Simulation summary

HfZrO4 in Pc, Ga on Hf's site next to N on O's site, polar orthorhombic phase, Hf and Zr in alternate (001) planes, charge -1, spin 1/2, on the O site with 2 Hf and 1 Zr at a mean 2.11 Å, about C1 symmetry, nucleus: Zr with 6 O at 2.02 to 2.31 Å and 1 N at 2.25 Å, 2.25 Å from the atom with the most spin by r²SCAN on HSE06 geometries (remark: this charge is never the stable one) → quadrupolar coupling constant of ⁹¹Zr 23.8 MHz, ∫(ρ↑ − ρ↓) dV over the atom's Voronoi cell -0.007 electrons
monoclinic ZrO2 in P21/c, Ir on Zr's site, charge -2, spin 1/2, about C1 symmetry, nucleus: Zr with 7 O at 2.06 to 2.29 Å and 1 Ir at 2.83 Å, 2.83 Å from the atom with the most spin by r²SCAN on HSE06 geometries (remark: not checked against measurements; this charge is never the stable one) → quadrupolar coupling constant of ⁹¹Zr -18.5 MHz